Computed values

HSE06 run on La2Cu2O5 (Pbam), (010) surface, 15.6 Å film (remark: doubtful: it includes the strain energy of another functional's geometry) finished: surface energy per unit area = 0.52 J/m²
HSE06 run on Ca6NiAs2(10-10) surface (P-62m, No. 189), 6.8 Å thin film (remark: doubtful: it includes the strain energy of another functional's geometry) finished: surface energy per unit area = 0.49 J/m²
r2SCAN run on Ir3Al4(0001) surface (R-3m, No. 166), 20.2 Å thin film finished: surface energy per unit area = 1.73 J/m²
PET-OMat-S (machine-learned potential) run on CdO(0001) surface (P63/m, No. 176), 7.4 Å thin film finished: surface energy per unit area = 0.55 J/m²; vs observed: CdO (Fm-3m): mean surface energy 0.5 J/m² (rough surface enthalpy from heat of dissolution of powder, heat of solution calorimetry)
LDA run on TiVSn(001) surface (I4/mmm, No. 139), 14.3 Å thin film (remark: doubtful: it includes the strain energy of another functional's geometry) finished: surface energy per unit area = 1.01 J/m²
r2SCAN+SOC run on NbGe(001) surface (P213, No. 198), 10.2 Å thin film finished: surface energy per unit area = 1.78 J/m²
r2SCAN+SOC run on TiPdZn2(110) surface (F-43m, No. 216), 10.8 Å thin film finished: surface energy per unit area = 1.65 J/m²
PET-OMat-S (machine-learned potential) run on Sc2TiZn6 (P6/mmm), (10-10) surface, 6.4 Å film finished: surface energy per unit area = 1.33 J/m²
r2SCAN run on CaNiAl(010) surface (Pbcm, No. 57), 3.7 Å thin film finished: surface energy per unit area = 1.36 J/m²
HSE06 run on Ti2Rh(001) surface (Cmcm, No. 63), 6.5 Å thin film (remark: doubtful: it includes the strain energy of another functional's geometry) finished: surface energy per unit area = 2.15 J/m²
PET-OMat-S (machine-learned potential) run on Ta2AlO6 (P42/mnm), (001) surface, 17.9 Å film finished: surface energy per unit area = 1.46 J/m²
r2SCAN+D3(BJ)+SOC run on K2Ag2GeS4(001) surface (Fddd, No. 70), 20.7 Å thin film (remark: doubtful: it includes the strain energy of another functional's geometry) finished: surface energy per unit area = 0.34 J/m²
r2SCAN run on Pd3Ni(0001) surface (P63/mmc, No. 194), 4.4 Å thin film finished: surface energy per unit area = 1.39 J/m²
r2SCAN run on Mg2ZnS2Se(110) surface (Cmc21, No. 36), 18.0 Å thin film finished: surface energy per unit area = 0.50 J/m²
PBEsol run on RbSnCl2I(110) surface (P-1, No. 2), 9.2 Å thin film finished: surface energy per unit area = 0.09 J/m²
PBEsol run on MoPtNi2(100) surface (I4/mmm, No. 139), 5.6 Å thin film finished: surface energy per unit area = 2.78 J/m²
r2SCAN run on BaCdS2(001) surface (Pnma, No. 62), 6.9 Å thin film (remark: doubtful: it includes the strain energy of another functional's geometry) finished: surface energy per unit area = 0.55 J/m²
EAM (force field) run on TiAl5(010) surface (C2/m, No. 12), 17.1 Å thin film finished: surface energy per unit area = 0.93 J/m²
HSE06 run on Co3Pt4Ni(100) surface (I4/mmm, No. 139), 9.4 Å thin film (remark: doubtful: it includes the strain energy of another functional's geometry) finished: surface energy per unit area = 1.74 J/m²
r2SCAN run on K2PdF4(110) surface (C2/m, No. 12), 5.0 Å thin film finished: surface energy per unit area = 0.35 J/m²
LDA run on Sn3AsTe2(001) surface (C2/m, No. 12), 19.7 Å thin film (remark: doubtful: it includes the strain energy of another functional's geometry) finished: surface energy per unit area = 0.37 J/m²
r2SCAN run on LaAgAl4Ge2 (R-3m), (10-10) surface, 4.9 Å film (remark: doubtful: it includes the strain energy of another functional's geometry) finished: surface energy per unit area = 1.14 J/m²
r2SCAN+SOC run on Ta2Mo(110) surface (I4/mmm, No. 139), 11.3 Å thin film (remark: doubtful: it includes the strain energy of another functional's geometry) finished: surface energy per unit area = 2.73 J/m²
r2SCAN run on YSbS3 (P21/m), (010) surface, 6.1 Å film finished: surface energy per unit area = 0.61 J/m²
PBEsol+SOC run on VCrRuGa (F-43m), (110) surface, 4.2 Å film (remark: doubtful) finished: surface energy per unit area = 2.28 J/m²
r2SCAN run on CaMgLa2(110) surface (P4mm, No. 99), 13.0 Å thin film finished: surface energy per unit area = 0.67 J/m²
PBEsol run on Au4In2Sb(11-20) surface (R-3m, No. 166), 9.0 Å thin film finished: surface energy per unit area = 0.61 J/m²
r2SCAN+SOC run on ScAuAg(110) surface (P4/mmm, No. 123), 5.0 Å thin film (remark: doubtful: it includes the strain energy of another functional's geometry) finished: surface energy per unit area = 1.18 J/m²
PBEsol run on LaLuO3(11-20) surface (P3m1, No. 156), 7.5 Å thin film finished: surface energy per unit area = 1.12 J/m²
LDA run on Ti4CuSi4(010) surface (C2/m, No. 12), 5.4 Å thin film (remark: doubtful: it includes the strain energy of another functional's geometry) finished: surface energy per unit area = 2.81 J/m²
r2SCAN+rVV10 run on Sc4PtNi2Au(10-10) surface (R-3m, No. 166), 6.6 Å thin film (remark: doubtful: it includes the strain energy of another functional's geometry) finished: surface energy per unit area = 1.71 J/m²
PBEsol run on MgPbSnS3(11-20) surface (P3m1, No. 156), 4.0 Å thin film finished: surface energy per unit area = 0.23 J/m²